Computed values

The point defect Fᵢ in rhombohedral Zr₃O (space group R3̄c) was studied in DFT-r2SCAN, where its F binding energy (one added atom) equals 3.54 eV, its effective volume of one added fluorine atom equals 4.2 Å3 and its M_tot(host cell + one F atom) − M_tot(host cell) equals 0.00 μ_B.